{"formula": "monoclinic hafnium(IV) oxide", "sg": "#14", "case": "Te substituting for O, charge 0, on the O site with 3 Hf at 2.04 to 2.14 Å, atom: Hf with 6 O at 2.02 to 2.38 Å and 1 Te at 2.58 Å, 2.6 Å from the defect", "xc": "PBEsol ΔSCF on r2SCAN geometries", "remark": "such values missed their lab check, which had only other elements; the frozen core may make Hf's shifts 10 to 20% too large", "core-level Hf 4f binding-energy shift (relative to the perfect crystal) [eV]": -0.46}
{"formula": "monoclinic HfO2(010) between TiN(001) electrodes", "case": "Hf atom (bonded to 6 O at 1.98 to 2.40 Å and 1 N at 2.51 Å; 3.7 Å from the defect's centre; 2.7 Å into the monoclinic HfO2(010) from the electrode's outer plane) at Ti on Hf's site (3.3 Å into the monoclinic HfO2(010) from the electrode's outer plane) in a stack", "xc": "LAK ΔSCF on r2SCAN geometries", "remark": "atoms' shifts narrowly missed their lab check; one small model of the interface; the stack has a lower, rebuilt form; includes a wider rearrangement of the stack; without the defect, a final state screened by an electron from the metal, up to 1 eV under the poorly screened one; a final state screened by an electron from the metal, up to 1 eV under the poorly screened one; the frozen core made Hf's shifts 21% too large in test molecules", "core-level Hf 4f binding-energy shift (relative to the same atom without the defect) [eV]": 0.51}
{"formula": "bilayer of a-HfO2 on top of a-Al2O3", "case": "Hf atom (bonded to 7 O at 2.04 to 2.61 Å; 3.4 Å into the amorphous HfO2 from the interface) in a stack", "xc": "r2SCAN ΔSCF on HSE06 geometries", "remark": "atoms' shifts narrowly missed their lab check; one small model of the interface; the frozen core made Hf's shifts 21% too large in test molecules", "core-level Hf 4f binding-energy shift (relative to the mean line inside the amorphous HfO2) [eV]": 0.27}
{"formula": "HfO2 (monoclinic, (001) orientation) on SiO2 (amorphous)", "case": "Hf atom (bonded to 6 O at 2.03 to 2.25 Å and 1 H at 2.04 Å; bonded to the added H; 1.0 Å into the monoclinic HfO2 from the interface) at an O vacancy with added 2 H (charge 0; 0.3 Å into the amorphous SiO2 from the interface) in a stack", "xc": "PBEsol ΔSCF on HSE06 geometries", "remark": "atoms' shifts narrowly missed their lab check; one small model of the interface; atoms move off their sites; the frozen core made Hf's shifts 21% too large in test molecules", "core-level Hf 4f binding-energy shift (relative to the same atom without the defect) [eV]": -0.33, "initial-state part of the Hf 4f shift (relative to the same atom without the defect) [eV]": -0.27, "final-state (screening) part of the Hf 4f shift (relative to the same atom without the defect) [eV]": -0.06}
{"formula": "o-Hf0.5Zr0.5O2(100) on a-SiO2", "case": "Hf atom (bonded to 1 H at 1.98 Å and 7 O at 2.06 to 2.26 Å; bonded to the added H; 4.0 Å into the orthorhombic Hf0.5Zr0.5O2 from the interface) at interstitial H (charge -1; 4.1 Å into the orthorhombic Hf0.5Zr0.5O2 from the interface) in a stack", "xc": "PBEsol ΔSCF on HSE06 geometries", "remark": "atoms' shifts narrowly missed their lab check; one small model of the interface; the alloy is an ordered stand-in; the frozen core made Hf's shifts 21% too large in test molecules", "core-level Hf 4f binding-energy shift (relative to the mean line inside the orthorhombic Hf0.5Zr0.5O2 without the defect) [eV]": -0.41, "initial-state part of the Hf 4f shift (relative to the mean line inside the orthorhombic Hf0.5Zr0.5O2 without the defect) [eV]": -0.33, "final-state (screening) part of the Hf 4f shift (relative to the mean line inside the orthorhombic Hf0.5Zr0.5O2 without the defect) [eV]": -0.08}
{"formula": "bilayer of a-HfO2 on top of a-In3GaZn2O8", "case": "Hf atom (bonded to 6 O at 1.98 to 2.22 Å; 5.5 Å into the amorphous HfO2 from the interface) in a stack", "xc": "PBEsol ΔSCF on HSE06 geometries", "remark": "atoms' shifts narrowly missed their lab check; one small model of the interface; the frozen core made Hf's shifts 21% too large in test molecules", "core-level Hf 4f binding-energy shift (relative to the mean line inside the amorphous HfO2) [eV]": 0.01, "initial-state part of the Hf 4f shift (relative to the mean line inside the amorphous HfO2) [eV]": -0.02, "final-state (screening) part of the Hf 4f shift (relative to the mean line inside the amorphous HfO2) [eV]": 0.03}
{"formula": "bilayer of a-HfO2 on top of a-InGa3Zn2O8", "case": "Hf atom (bonded to 6 O at 2.02 to 2.29 Å; 2.2 Å from the defect's centre; 5.0 Å into the amorphous HfO2 from the interface) at an O vacancy (charge +2; 5.8 Å into the amorphous HfO2 from the interface) in a stack", "xc": "r2SCAN ΔSCF on HSE06 geometries", "remark": "atoms' shifts narrowly missed their lab check; one small model of the interface; the frozen core made Hf's shifts 21% too large in test molecules", "core-level Hf 4f binding-energy shift (relative to the same atom without the defect) [eV]": 0.53}
{"formula": "hafnium zirconate (HfZrO4)", "sg": "#7", "case": "O vacancy, polar orthorhombic phase, Hf and Zr in alternate (001) planes, charge -2, on the O site with 2 Hf at 2.13 to 2.25 Å and 2 Zr at 2.13 to 2.26 Å, atom: Hf with 6 O at 2.06 to 2.25 Å, 2.1 Å from the defect", "xc": "r2SCAN ΔSCF", "remark": "such values missed their lab check, which had only other elements; the frozen core may make Hf's shifts 10 to 20% too large", "core-level Hf 4f binding-energy shift (relative to the perfect crystal) [eV]": -1.79, "initial-state part of the Hf 4f shift (relative to the perfect crystal) [eV]": -1.01, "final-state (screening) part of the Hf 4f shift (relative to the perfect crystal) [eV]": -0.78}